Q: What does r2SCAN+D3(BJ) give for trigonal S8Sn3Zr in P3m1?
A: The E_f is -0.92 eV/atom.

Q: What does DFT-HSE06 give for Ba5SrLu4O10Te2 in I4mm?
A: The E_f is -3.04 eV/atom.

Task: estimate the r2SCAN+SOC result for tetragonal Ba2PSb2Sc2 in I4/mmm (remark: doubtful: it includes the strain energy of another functional's geometry).
Answer: E_f -1.32 eV/atom

Q: What does DFT-PBEsol give for tetragonal Ge3Nb4Ti in I4/mcm?
A: The E_f is -0.60 eV/atom.

Task: estimate the DFT-PBEsol result for rhombohedral IrPt3Sc2 in R-3m.
Answer: E_f -0.86 eV/atom

Task: estimate the r2SCAN+SOC result for orthorhombic Al3CuGe2InMg2 in Amm2.
Answer: E_f -0.08 eV/atom

Task: estimate the DFT-r2SCAN result for FePd3Pt in Cm.
Answer: E_f -0.16 eV/atom

Q: What does DFT-PBEsol give for trigonal Ag2Cr2Se6Ti in P-31m?
A: The E_f is -0.51 eV/atom.

Q: What does PBEsol+SOC give for tetragonal AgGaSn2 in P4/mmm (remark: doubtful: it includes the strain energy of another functional's geometry)?
A: The E_f is 0.03 eV/atom.

Task: estimate the DFT-PBEsol result for cubic GeOs in P2_13.
Answer: E_f 0.07 eV/atom

Task: estimate the DFT-r2SCAN result for orthorhombic HfPdSi in Pnma.
Answer: E_f -0.99 eV/atom

Task: estimate the PET-MAD-S 1.6 (machine-learned potential) result for tetragonal I4K2Te in I4/mmm.
Answer: E_f -1.17 eV/atom